First-principles data

Q: What does PBEsol give for the band of the C-C stretch of CH3 bonded to C (mixed with the N-C stretch of CH2 bonded to C and N; the lower in wavenumber of 2 such; one mode per cell) at the reacting site after the step (O)2Hf(NEtMe)2* + H2O → (O)2Hf(NEtMe)(OH)* + HNEtMe (earlier: Hf(NEtMe)4 binds at O-H and loses NEtMe as HNEtMe, then the grafted group loses NEtMe as HNEtMe to another O-H) on a-SiO2 (4.1 OH/nm²) (computational cell 1.5 nm² in area) (remark: not checked against measurements; one small patch, and a learned potential made the glass; the product may have lower forms)?
A: The IR intensity per cell from the dynamic dipole normal to the surface is 7.1 km/mol.